Relaxed structures from a DFT study of H on Se's site in Zn4SeS3 (P-43m)

They can include metastable forms and reference structures, such as a clean host or a free molecule. Learned potentials proposed many of the starting structures, and made any amorphous part.

A periodic cell (HS18Se5Zn24, charge -2, net moment 1 μB), relaxed in HSE06 with forces of up to 0.15 eV/Å left:
48
Lattice="-5.4591 -5.4591 5.4591 -5.4591 5.4591 5.4591 -5.4591 0 -10.9182" pbc="T T T"
Zn -6.471 -0.516 -9.741
S -8.214 0.031 -8.127
Zn -9.496 -1.459 -6.852
Zn -6.942 1.484 -6.82
Se -10.881 0.014 -5.471
S -8.322 -2.881 -5.4
Se -5.53 0.001 -5.444
S -8.283 2.861 -5.45
Zn -9.918 -4.519 -4.092
Zn -6.963 -1.479 -4.102
Zn -12.266 -1.421 -4.079
Zn -9.587 1.486 -4.027
S -13.522 0.06 -2.803
S -10.966 2.859 -2.776
S -10.916 -2.728 -2.685
S -5.481 -2.719 -2.723
S -8.21 0.016 -2.746
S -2.74 -0.02 -2.736
S -5.463 2.737 -2.709
Zn -6.841 -4.065 -1.352
Zn -9.53 -1.391 -1.388
Zn -4.02 -1.431 -1.383
Zn -6.858 1.372 -1.381
Zn -12.302 1.506 -1.419
Zn -9.545 4.047 -1.388
S -8.191 -2.722 0.036
Se -10.926 0.031 0.011
Se -5.453 -0.033 0.027
S -8.182 2.723 0.021
Zn -9.534 -4.087 1.418
Zn -12.345 -1.357 1.435
Zn -9.515 1.395 1.436
Zn -4.026 1.405 1.41
Zn -6.836 4.068 1.421
Zn -6.808 -1.457 1.493
S -5.452 2.705 2.719
S -5.469 -2.825 2.824
S -13.635 0.001 2.814
S -8.169 -0.001 2.758
Zn -9.484 -1.412 4.113
Zn -6.873 1.454 4.119
Zn -6.692 -4.538 4.393
S -8.138 -2.761 5.454
Se -10.858 0.035 5.515
S -8.065 2.879 5.505
Zn -9.412 1.53 6.864
Zn -9.555 -1.211 9.426
H -10.7 -0.048 9.598

A periodic cell (HS18Se5Zn24, charge +1), relaxed in DD-RSH-CAM:
48
Lattice="-5.4591 -5.4591 5.4591 -5.4591 5.4591 5.4591 -5.4591 0 -10.9182" pbc="T T T"
Zn -6.861 1.35 -6.856
S -8.187 -2.734 -5.518
Se -5.442 -0.002 -5.459
S -8.181 2.746 -5.462
Zn -6.855 -1.386 -4.075
Zn -9.546 1.415 -4.066
Zn -9.315 -3.87 -3.895
S -10.959 2.869 -2.889
S -8.209 0.003 -2.759
S -10.937 -2.75 -2.75
S -2.727 -0.025 -2.675
S -5.472 2.712 -2.73
Zn -12.257 1.471 -1.493
Zn -6.844 -4.089 -1.39
Zn -9.496 -1.407 -1.393
Zn -4.119 -1.424 -1.413
Zn -6.865 1.365 -1.389
Zn -9.55 4.038 -1.425
Se -10.909 0.034 -0.068
S -8.188 -2.765 0.003
Se -5.499 -0.052 0.047
H -0.62 -0.011 0.001
S -8.201 2.729 -0.025
Zn -1.382 -1.171 1.16
Zn -9.501 -4.071 1.435
Zn -12.256 -1.379 1.364
Zn -9.504 1.385 1.39
Zn -4.127 1.394 1.412
Zn -6.9 4.091 1.37
Zn -6.858 -1.496 1.477
S -13.652 -0.032 2.696
S -8.191 -0.025 2.734
S -2.734 -0.002 2.69
S -10.945 2.698 2.701
S -5.525 2.758 2.755
S -5.513 -2.884 2.866
Zn -4.087 -1.419 4.002
Zn -9.501 -1.445 4.056
Zn -6.91 1.383 4.091
Zn -6.835 -4.303 4.295
Se -5.446 -0.002 5.432
S -8.188 -2.79 5.486
Se -10.893 -0.02 5.454
S -8.202 2.767 5.463
Zn -6.85 -1.399 6.804
Zn -9.55 1.432 6.86
S -8.174 0.026 8.166
Zn -9.324 -1.585 9.3

A periodic cell (HS18Se5Zn24, net moment 1 μB), relaxed in DD-RSH-CAM with forces of up to 0.10 eV/Å left:
48
Lattice="-5.4591 -5.4591 5.4591 -5.4591 5.4591 5.4591 -5.4591 0 -10.9182" pbc="T T T"
Zn -6.801 1.402 -6.921
S -8.136 -2.741 -5.523
Se -10.896 0.005 -5.464
Se -5.426 0.001 -5.483
S -8.115 2.747 -5.491
Zn -9.427 -4.317 -4.353
Zn -12.257 -1.431 -4.052
Zn -6.85 -1.389 -4.086
Zn -9.488 1.442 -4.103
S -10.809 -2.897 -2.911
S -10.911 2.906 -2.923
S -8.185 0.01 -2.752
S -13.577 0.019 -2.733
S -2.743 -0.023 -2.696
Zn -9.513 -1.48 -1.493
Zn -12.216 1.505 -1.529
Zn -6.845 -4.069 -1.4
Zn -4.112 -1.401 -1.382
Zn -6.84 1.373 -1.374
Zn -9.492 4.066 -1.444
Zn -14.889 -1.119 -1.151
Se -10.88 0.005 -0.108
S -8.171 -2.728 -0.002
H -0.915 0.012 0.023
S -8.17 2.741 -0.002
Se -5.46 0.003 0.102
Zn -1.459 -1.165 1.185
Zn -9.493 -4.066 1.402
Zn -12.232 -1.398 1.372
Zn -9.503 1.374 1.371
Zn -6.838 4.061 1.44
Zn -6.835 -1.475 1.489
Zn -4.125 1.506 1.526
S -10.881 -2.741 2.748
S -13.596 -0.018 2.687
S -8.159 0.012 2.749
S -2.757 0.02 2.731
S -10.921 2.716 2.705
S -5.514 -2.886 2.896
S -5.414 2.915 2.925
Zn -4.071 -1.428 4.049
Zn -9.49 -1.395 4.082
Zn -6.842 1.445 4.09
Zn -6.916 -4.279 4.307
S -8.202 -2.739 5.519
Se -10.905 0 5.479
S -8.225 2.741 5.479
Zn -9.528 1.398 6.914

A periodic cell (HS18Se5Zn24, charge -1), relaxed in DD-RSH-CAM with forces of up to 0.10 eV/Å left:
48
Lattice="-5.4591 -5.4591 5.4591 -5.4591 5.4591 5.4591 -5.4591 0 -10.9182" pbc="T T T"
Zn -6.782 1.424 -6.948
Zn -9.515 -1.44 -6.833
S -8.098 -2.728 -5.513
Se -10.902 0.007 -5.462
Se -5.415 0.001 -5.496
S -8.092 2.734 -5.519
Zn -9.437 -4.546 -4.585
Zn -6.84 -1.385 -4.094
Zn -9.466 1.457 -4.137
Zn -12.237 -1.447 -4.024
S -10.784 -2.926 -2.945
S -10.895 2.918 -2.943
S -8.18 0.011 -2.755
S -13.544 0.004 -2.738
S -2.757 -0.024 -2.72
Zn -9.533 -1.504 -1.533
Zn -12.211 1.522 -1.549
Zn -9.466 4.089 -1.47
Zn -6.833 -4.061 -1.398
Zn -4.095 -1.404 -1.375
Zn -6.838 1.366 -1.375
Zn -14.867 -0.843 -0.877
Se -10.876 -0.007 -0.115
S -8.164 -2.711 -0.008
H -1.183 -0.004 0.021
S -8.17 2.74 -0.009
Se -5.445 0.009 0.104
Zn -1.502 -1.174 1.196
Zn -9.491 -4.062 1.381
Zn -12.246 -1.414 1.378
Zn -9.5 1.362 1.358
Zn -6.819 -1.477 1.49
Zn -6.825 4.025 1.461
Zn -4.136 1.537 1.563
S -13.556 0.004 2.705
S -8.157 0.006 2.747
S -2.778 0.022 2.749
S -10.901 2.722 2.702
S -10.868 -2.746 2.753
S -5.515 -2.888 2.905
S -5.41 2.93 2.948
Zn -9.494 -1.384 4.093
Zn -6.823 1.458 4.073
Zn -6.952 -4.277 4.309
S -8.216 -2.722 5.528
Se -10.915 -0.004 5.495
S -8.242 2.708 5.486
Zn -9.515 1.359 6.949

A periodic cell (HS18Se5Zn24, charge -2, net moment 1 μB), relaxed in DD-RSH-CAM:
48
Lattice="-5.4591 -5.4591 5.4591 -5.4591 5.4591 5.4591 -5.4591 0 -10.9182" pbc="T T T"
Zn -6.497 -0.586 -9.75
S -8.209 0.015 -8.122
Zn -9.497 -1.472 -6.847
Zn -6.94 1.48 -6.819
Se -10.872 0.007 -5.469
S -8.287 2.869 -5.457
S -8.328 -2.895 -5.383
Se -5.538 -0.005 -5.437
Zn -9.913 -4.519 -4.134
Zn -6.968 -1.481 -4.09
Zn -12.258 -1.432 -4.085
Zn -9.591 1.493 -4.03
S -13.52 0.042 -2.798
S -10.975 2.869 -2.773
S -10.907 -2.744 -2.695
S -5.475 -2.72 -2.716
S -8.217 0.025 -2.745
S -2.734 -0.006 -2.733
Zn -9.531 -1.392 -1.393
Zn -4.011 -1.421 -1.379
Zn -6.854 1.374 -1.381
Zn -12.308 1.503 -1.418
Zn -9.544 4.062 -1.391
Zn -6.844 -4.06 -1.346
S -8.192 -2.709 0.042
Se -10.926 0.035 0.006
Se -5.458 -0.035 0.03
S -8.181 2.73 0.017
Zn -9.537 -4.084 1.415
Zn -12.348 -1.349 1.433
Zn -9.513 1.399 1.43
Zn -4.019 1.394 1.411
Zn -6.829 4.08 1.421
Zn -6.812 -1.452 1.506
S -10.923 -2.715 2.748
S -5.448 2.711 2.722
S -5.484 -2.831 2.835
S -13.639 0.02 2.802
S -8.174 0.011 2.769
Zn -9.483 -1.412 4.116
Zn -6.865 1.454 4.127
Zn -6.685 -4.532 4.396
S -8.133 -2.771 5.448
Se -10.845 0.047 5.515
S -8.056 2.885 5.518
Zn -9.409 1.528 6.881
Zn -9.567 -1.205 9.436
H -10.702 -0.043 9.544

A periodic cell (HS18Se5Zn24, charge -3), relaxed in DD-RSH-CAM:
48
Lattice="-5.4591 -5.4591 5.4591 -5.4591 5.4591 5.4591 -5.4591 0 -10.9182" pbc="T T T"
S -8.214 0.041 -8.142
Zn -6.884 1.486 -6.886
Zn -9.5 -1.392 -6.843
S -8.112 -2.685 -5.466
Se -5.456 0.06 -5.46
S -8.213 2.836 -5.513
Se -10.901 -0.001 -5.406
Zn -9.508 -4.504 -4.436
Zn -6.853 -1.361 -4.064
Zn -9.515 1.517 -4.101
Zn -12.286 -1.479 -4.04
S -10.915 2.948 -2.879
S -10.81 -2.882 -2.849
S -5.486 -2.744 -2.709
S -13.477 0.044 -2.727
S -8.212 0.034 -2.733
S -2.821 -0.035 -2.711
Zn -9.548 -1.47 -1.471
Zn -12.226 1.574 -1.507
Zn -6.87 1.387 -1.355
Zn -9.515 4.085 -1.406
Zn -6.832 -4.076 -1.304
Zn -4.071 -1.437 -1.335
Zn -15.064 -0.532 -0.933
Se -10.911 0.012 -0.059
S -8.176 -2.688 0.044
S -8.208 2.727 0.032
Se -5.471 0.007 0.067
Zn -1.397 -0.9 1.007
Zn -9.511 -4.04 1.442
Zn -12.336 -1.386 1.389
Zn -9.534 1.362 1.417
Zn -6.805 -1.427 1.535
Zn -4.088 1.493 1.508
Zn -6.858 4.021 1.547
S -10.924 -2.707 2.776
S -13.572 0.009 2.805
S -8.232 -0.025 2.788
S -5.504 -2.76 2.899
S -5.487 2.729 2.871
Zn -6.89 1.403 4.131
Zn -9.489 -1.445 4.194
Zn -6.645 -4.873 4.512
S -8.141 -2.812 5.487
S -8.256 2.686 5.534
Se -10.922 -0.024 5.577
Zn -9.54 1.401 7.04
H -10.859 -0.017 8.914

A periodic cell (HS18Se5Zn24, net moment 1 μB), relaxed in DD-RSH-CAM:
48
Lattice="-5.4591 -5.4591 5.4591 -5.4591 5.4591 5.4591 -5.4591 0 -10.9182" pbc="T T T"
Zn -6.964 1.458 -6.818
S -8.199 -2.767 -5.51
Se -5.485 0.056 -5.455
S -8.333 2.888 -5.53
Zn -6.871 -1.389 -4.088
Zn -9.546 1.465 -4.106
Zn -9.376 -3.941 -3.932
S -8.224 0.017 -2.776
S -10.969 2.838 -2.829
S -10.946 -2.765 -2.749
S -2.668 -0.035 -2.696
S -5.467 2.715 -2.745
Zn -12.288 1.409 -1.501
Zn -9.512 -1.408 -1.413
Zn -4.081 -1.399 -1.425
Zn -6.866 1.371 -1.409
Zn -9.59 4.07 -1.403
S -8.172 -2.76 -0.018
Se -10.928 0.005 -0.047
Se -5.477 -0.028 0.019
S -8.23 2.721 -0.041
H -0.675 -0.025 0.325
Zn -12.321 -1.425 1.345
Zn -1.436 -1.209 1.302
Zn -9.469 -4.073 1.443
Zn -6.835 -1.475 1.447
Zn -9.517 1.368 1.393
Zn -4.044 1.425 1.375
Zn -6.877 4.032 1.357
S -13.655 -0.037 2.717
S -8.185 -0.034 2.723
S -10.939 2.717 2.698
S -5.466 2.745 2.713
S -5.472 -2.862 2.793
S -2.781 0.015 2.771
Zn -4.119 -1.425 4.03
Zn -6.854 1.397 4.032
Zn -9.431 -1.512 4.074
Zn -12.275 1.353 4.07
Zn -6.492 -4.549 4.239
S -8.057 -2.911 5.379
Se -10.858 -0.059 5.439
Se -5.461 0 5.447
S -8.164 2.771 5.429
Zn -6.879 -1.462 6.763
Zn -9.489 1.421 6.824
S -8.132 -0.002 8.097
Zn -9.731 -1.093 9.444
